Computed values

| Formula | Space group | System | Method | Remark | Shortest La–Te bond length, q = +1 [angstrom] | Magnitude of the La displacement from its lattice site for defect charge +1 [angstrom] | Shortest La–Te bond length, q = -1 [angstrom] | Magnitude of the La displacement from its lattice site for defect charge -1 [angstrom] |
|---|---|---|---|---|---|---|---|---|
| CdMg3Te4 | P-43m | La_Mg defect, ordered alloy | DD-RSH-CAM | this charge state isn't settled | 3.07 | 0.03 | 3.09 | 0.27 |